DFT results

Compound & Symmetry & Method & Width of the photon-energy range with hyperbolic dispersion [eV] & Average interband ε₂ between 800 and 2500 nm \\
\hline
MoFe3 & P4/mmm & DFT (r2SCAN) & 0.00 & 48 \\